Computed values

Calculations on trigonal CaLaNi2Pb2 (P-3m1) with r2SCAN yield a volume of 23.1 Å³ per atom.
Calculations on SiN2 (Pa-3) (+1.2% uniaxial strain along [001]) with r²SCAN+rVV10 yield an electron effective mass of 0.63 electron masses.
With r²SCAN+rVV10, we obtain for C10H8As3O6V (C2) a volume of 12.7 Å³ per atom.
Calculations on cubic xenon (Im-3m) with r²SCAN+D3(BJ) yield an energy relative to the fcc structure of 7.91 meV/atom.
Calculations on monoclinic Y2C3N6 (C2/m) with SCAN (remark: doubtful) yield a hole mass (harmonic mean over directions) of 1.571 m_e.
With LDA, we obtain for rhombohedral PbSnZn2Te4 (R3m) a formation energy of -0.18 eV per atom.
With PBEsol, we obtain for cubic NiH3 (Pm-3m) a bulk modulus of 198 GPa.
Calculations on Pt5Pd (P4/mmm) with HISS yield a computed band gap of 0.00 eV.
With SevenNet-l3i5 (machine-learned potential), we obtain for Hf2PdSi2 (P4/mbm) a formation energy of -0.88 eV per atom.
Calculations on orthorhombic LaIrAg (Imma) (lattice fixed to that of LaIrCu) with HISS+SOC yield a computed band gap of 0.00 eV.
Calculations on rhombohedral K2InBiI6 (R3) with r2SCAN yield a lowest optical phonon at the zone centre (negative if imaginary) of 28.65 cm⁻¹, a mean electronic relative permittivity of 5.248 and a long-wavelength refractive index (mean over directions) of 2.291.
Calculations on orthorhombic Mn2FeCo (Amm2) (-0.5% equibiaxial strain in (001)) with r2SCAN yield a lattice constant a of 3.823 Å, a lattice constant b of 2.410 Å, a lattice constant c of 17.56 Å, a density of 9.222 g/cm³, a mean distance to the nearest neighbour of 2.334 Å and a shortest distance from Co to its first shell of neighbours of 2.324 Å.
With PBEsol, we obtain for hexagonal In2ZrC (P63/mmc) a volume of 18.2 Å³ per atom.
Calculations on orthorhombic In3GaTe4 (Pmmm) ([010] axis strained uniaxially by -2.4%) with r2SCAN yield a longest distance from Te to its first shell of neighbours of 3.128 Å and a mean transverse strain of 0.622 %.
With PET-OMat-S (machine-learned potential), we obtain for cubic Na9NTe3 (Pm-3m) a longitudinal speed of sound in a polycrystal of 3.772 km/s, a transverse speed of sound in a polycrystal of 2.186 km/s and an elastic Debye temperature of 243.0 K.
Calculations on rhombohedral In2Ga2Al3Sb7 (R3m) with r2SCAN yield a hole mass (harmonic mean over directions) of 0.097 m_e.